Simulation summary

C4Si3Ti [P3m1, #156], +0.8% strain applied along the [1-100] axis by DFT-PBEsol => energy relative to the unstrained cell 0.776 meV/atom, uniaxial stress, positive in tension 2.979 GPa
AuC2K [P42/mmc, #131], biaxially strained by +2.4% in the (001) plane, cell otherwise fixed by PET-OMat-S (machine-learned potential) => energy relative to the unstrained cell 17.60 meV/atom, mean in-plane stress, positive in tension 4.186 GPa
Al2Ir3Mn3Ta3Tl [Imm2, #44], biaxially strained by -2.25% in the (001) plane, cell otherwise fixed by DFT-PBEsol => energy relative to the unstrained cell 26.80 meV/atom, mean in-plane stress, positive in tension -13.91 GPa
B3 BeSe, applied [001]–[110] shear of +1.5% by GFN1-xTB (tight binding) => energy relative to the unstrained cell 1.044 meV/atom, shear stress 1.318 GPa
Al2SrTe4 [P4/nbm, #125], -2% (110) biaxial strain by PET-OMAD-S (machine-learned potential) => energy relative to the unstrained cell 5.243 meV/atom, mean in-plane stress, positive in tension -1.365 GPa
H6KRhSr [F-43m, #216], biaxially strained by +3% in the (110) plane, cell otherwise fixed by DFT-PBEsol => energy relative to the unstrained cell 5.510 meV/atom, mean in-plane stress, positive in tension 2.198 GPa
MoO4Zn [P2/c, #13], -4.5% (100) biaxial strain by DFT-r2SCAN => energy relative to the unstrained cell 35.68 meV/atom, mean in-plane stress, positive in tension -12.08 GPa
15R-CSi [R3m, #160], +1.6% (11-20) biaxial strain by DFT-PBEsol => energy relative to the unstrained cell 8.883 meV/atom, mean in-plane stress, positive in tension 8.422 GPa
MgCd2HgSe4 [I-42m], +1.2% biaxial strain in the (001) plane by DFT-PBEsol => energy relative to the unstrained cell 1.005 meV/atom, mean in-plane stress, positive in tension 0.479 GPa
LiO [C2/m, #12], -3.6% strain applied along the [010] axis by GAM => energy relative to the unstrained cell 4.036 meV/atom, uniaxial stress, positive in tension -3.297 GPa
ordered In0.8Ga0.2P0.2As0.8 [R3m, #160], +3% (0001) biaxial strain by PET-OMat-S (machine-learned potential) => energy relative to the unstrained cell 16.37 meV/atom, mean in-plane stress, positive in tension 2.996 GPa
Zn3Al2S5Se [R3], -0.5% biaxial strain in the (0001) plane by MACE-MPA-0 (machine-learned potential) => energy relative to the unstrained cell 0.351 meV/atom, mean in-plane stress, positive in tension -0.516 GPa
Al3RhS6 [R-3, #148], +0.8% strain applied along the [0001] axis by PET-OMat-S (machine-learned potential) => energy relative to the unstrained cell 0.420 meV/atom, uniaxial stress, positive in tension 0.891 GPa
AsGa [P42/mnm, #136], +1.2% (001) biaxial strain by Tersoff (force field) => energy relative to the unstrained cell 1.526 meV/atom, mean in-plane stress, positive in tension 0.847 GPa
AlPS4 [I-4, #82], -1% (001) biaxial strain by DFT-PBEsol => energy relative to the unstrained cell 0.287 meV/atom, mean in-plane stress, positive in tension -0.205 GPa
NOP [I212121, #24], +0.8% strain applied along the [100] axis by PBEsol+D3(BJ) => energy relative to the unstrained cell 0.183 meV/atom, uniaxial stress, positive in tension 0.703 GPa
NbRhSn [F-43m, #216], -0.75% strain applied along the [111] axis by DFT-r2SCAN => energy relative to the unstrained cell 0.744 meV/atom, uniaxial stress, positive in tension -1.464 GPa
MoN2Zn [P63mc, #186], biaxially strained by +3% in the (10-10) plane, cell otherwise fixed by PET-MAD-S 1.6 (machine-learned potential) => energy relative to the unstrained cell 35.38 meV/atom, mean in-plane stress, positive in tension 17.05 GPa
Ba2LuO6P [Fm-3m, #225], +1.6% (001) biaxial strain by PET-MAD-S 1.6 (machine-learned potential) => energy relative to the unstrained cell 6.219 meV/atom, mean in-plane stress, positive in tension 4.828 GPa
InSiTe4TlZn [I222, #23], +0.5% strain applied along the [100] axis by SevenNet-l3i5 (machine-learned potential) => energy relative to the unstrained cell 0.117 meV/atom, uniaxial stress, positive in tension 0.236 GPa
NaLi2BiBr6 [R-3], +1.5% biaxial strain in the (0001) plane by DFT-r2SCAN => energy relative to the unstrained cell 1.593 meV/atom, mean in-plane stress, positive in tension 0.569 GPa
NaZnAsO4 [I-4], +1% uniaxial strain along [100] by DFT-PBEsol => energy relative to the unstrained cell 0.159 meV/atom, uniaxial stress, positive in tension 0.356 GPa
ordered Sc0.25Ga0.25Al0.5N [P3m1, #156], +0.5% strain applied along the [0001] axis by r2SCAN+D3(BJ)-ATM => energy relative to the unstrained cell 0.240 meV/atom, uniaxial stress, positive in tension 1.342 GPa
anatase-type ZrO2 [I41/amd], +2.4% biaxial strain in the (110) plane by MS-B86bl => energy relative to the unstrained cell 8.570 meV/atom, mean in-plane stress, positive in tension 4.082 GPa